Calculated properties

Calculations on Ba4TiRuO8 in Cmmm with MACE-MPA-0 (machine-learned potential) (remark: without LO-TO splitting) yield a highest zone-center phonon frequency of 635 cm-1.
With MACE-MPA-0 (machine-learned potential), we obtain for aluminium niobate in P2/c (remark: without LO-TO splitting) a highest zone-center phonon frequency of 783 cm-1.
Calculations on TaRuCoNi in Pmmm with MACE-MPA-0 (machine-learned potential) (remark: without LO-TO splitting) yield a highest zone-center phonon frequency of 222 cm-1.
Calculations on Ca2MgCu4Ga3 in P-4m2 with PBEsol (remark: without LO-TO splitting) yield a highest zone-center phonon frequency of 267 cm-1.
With MACE-MPA-0 (machine-learned potential), we obtain for calcium indium sulfide in I422 (remark: without LO-TO splitting) a highest zone-center phonon frequency of 349 cm-1.
With SevenNet-0 (machine-learned potential), we obtain for Sn4C3O in Cmmm (remark: doubtful: it relaxed to a cell whose proportions differ from the given one's by over 8%; without LO-TO splitting) a highest zone-center phonon frequency of 486 cm-1.
With PET-OMat-S (machine-learned potential), we obtain for Mg3ZnSTe3 in R3m (remark: without LO-TO splitting) a highest zone-center phonon frequency of 287 cm-1.
With SG4, we obtain for B4NP2As in P3m1 (remark: without LO-TO splitting) a highest zone-center phonon frequency of 946 cm-1.